Simulation summary

HSE06 predicts that TlCoF4 (C2/c) has a sizes of the largest moments within atomic spheres (Co) of 3.15 μB and a sizes of the largest moments within atomic spheres (F) of 0.15 μB.
r²SCAN predicts that Ba4Ag3Ga (#25) (remark: metallic, and in good metals electrons carry most of the heat) has a bulk over shear modulus of 2.44, a longitudinal sound speed of 2.58 km/s, a transverse sound speed of 1.33 km/s, a mean sound speed of 1.49 km/s, a Debye temperature of 134 K and a minimum lattice thermal conductivity of 0.27 W/(m K).